First-principles data

| Formula | Symmetry | System | Theory | Remark | Result |
|---|---|---|---|---|---|
| zinc selenide | - | Cl_Se–Li_Zn, charge 0, C3v symmetry, atom: the defect's Li, with 1 Cl and 3 Se as neighbours | r²SCAN | - | highest single-atom vibrational wavenumber with all other atoms frozen 360 cm^-1; Einstein wavenumber along the intermediate principal axis (all other atoms fixed) 359 cm^-1; lowest principal Einstein frequency of the atom with the rest of the lattice held fixed 307 cm^-1 |
| the aqueous equilibrium [Ge(H2O)4]²⁺ + C4H4O6²⁻ ⇌ [Ge(C4H4O6)(H2O)] + 3 H2O | - | ligand, in any protonation state: L-tartrate | ωB97M-V/C-PCM//B3LYP-D4 with no outer waters | the same calculation in ωB97M-V/SMD missed its lab check | lg K for complex formation at 25 °C 37.6 |
| nickel monoaluminide | Pm3̄m | potassium diffusing by the vacancy mechanism, on Ni's site, paired with a vacancy of Ni | PBEsol on r²SCAN geometries | the same calculation in r2SCAN missed its lab check; may not be converged with the cell's size; an upper bound | diffusion activation energy at constant vacancy concentration 2.49 eV |
| c-indium oxide | - | Ag_In center, charge +1, spin 1/2, on the In site with 6 O at a mean 2.18 Å, about Ci symmetry, nucleus: In with 6 O at 2.11 to 2.22 Å, 3.84 Å from the atom with the most spin, mean of 2 alike | DD-PBE0 on HSE06 geometries | - | NQCC of ¹¹⁵In -134 MHz; spin-up minus spin-down electron count in the atom's Voronoi cell 0.000 electrons |
| Si₃H₈(ads) → SiH₃SiHSiH₃(ads) + H(ads) on MoSi₂(112) (tetragonal, Si termination, Br precoverage 6.5 nm⁻²) | - | 1.24 nm² cell | harmonic transition-state theory on RPBE//rev-vdW-DF2 | the surface itself rearranges; the layer rearranges into a higher form than its reference, and a lower one may exist; the layer has a lower arrangement that the search missed | lg(k_rev/s⁻¹) at 300 °C, site-normalised, unit coverages 2.1 |
| iridium monosilicide | Pnma | nickel diffusing by the vacancy mechanism, on Si's site, paired with a vacancy of Si, axes b < a < c | r²SCAN | this method missed its lab check; an upper bound | diffusion activation energy at constant vacancy concentration 0.44 eV |
| surface-hydroxylated m-HfO₂(001) (7.6 OH_br/nm²) | - | F atom (in ClF2; bonded to Cl, and to Hf of the surface) of reacted ClF3 (split into ClF2 (on Hf and O) and F (on Hf)), coverage 0.95 per nm² | r²SCAN on r²SCAN+rVV10 geometries | other products may be lower | net Bader charge of the fluorine atom in the ground state -0.61 e; Bader charge of F with the core hole (hole charge included) 0.01 e; ΔN_Bader of the adsorbate (core-hole state minus ground state, overestimates charge transfer) 0.27 |
| rutile titanium dioxide | P4₂/mnm | Pd_Ti center, charge -1, spin 1/2, about D2h symmetry, nucleus: Pd with 6 O at 2.02 to 2.11 Å, part of the defect and with the most spin | DD-PBE0 on HSE06 geometries | transition-metal guests' couplings missed their lab check; the orbital term is left out, and may be large | axial term (A∥ − a)/2 of the hyperfine interaction with the palladium-105 nucleus -34.9 MHz |
| cubic scandium oxide | - | N_O–V_O, in its lowest form at each charge | r²SCAN | the supercell may bias an open shell's anisotropy; not checked against measurements | lowest eigenvalue of the elastic dipole tensor in charge state 0 (positive for lattice expansion) 1.6 eV; intermediate eigenvalue of the elastic dipole tensor in charge state 0 (positive for lattice expansion) 3.0 eV; largest principal value of the elastic dipole tensor in charge state 0 (positive for lattice expansion) 4.8 eV |
| amorphous SiO₂ with an areal OH density of 4.1 groups/nm² | - | reaction O-H* + O-Fe(C5H5)* → (O)2Fe* + CpH (later ligand exchange; following O-H* + FeCp2 → O-Fe(C5H5)* + CpH; the grafted Fe is bonded to one O and one OH of the surface), 1.45 nm² cell | HSE06-D3(BJ)//r²SCAN+rVV10 | r2SCAN+rVV10 missed its lab check on barriers; a spin crossing wasn't calculated; a structure isn't fully relaxed; may be largely strain; one patch of a glass that a learned potential made; the path was followed in a higher electronic state | reverse reaction barrier relative to the adsorbed product state 2.43 eV |
| amorphous In-Ga-Zn oxide (In:Ga:Zn = 4:1:1) | - | Ga atom (bonded to 4 O; 3.16 Å from the defect) at an O vacancy holding two H (charge 0; as two H on metals; the missing O was bonded to 4 In; nearest metals In at 2.1 Å, In at 2.2 Å, In at 2.3 Å, In at 2.4 Å and Ga at 3.2 Å) | HSE06 on r²SCAN geometries | such values missed their lab check; a learned potential made the glass | ⁷¹Ga C_Q 7.4 MHz |
| amorphous In-Ga-Zn oxide (In:Ga:Zn = 5:1:6) | - | O atom (bonded to 1 Ga and 3 Zn; 3.26 Å from the defect) at interstitial H (charge -1; as a hydroxyl; nearest metals Zn at 2.5 Å, Zn at 2.6 Å, Ga at 2.7 Å, In at 2.7 Å and In at 2.8 Å) | r²SCAN | such values missed their lab check; a learned potential made the glass; it may ionize in a larger cell; metals trap two of the electrons, and in HSE06 such forms are almost never as stable as charge +1; includes a lasting rearrangement of the glass | C_Q (e²qQ/h) of ¹⁷O -3.49 MHz; asymmetry parameter η of the electric field gradient tensor 0.78 |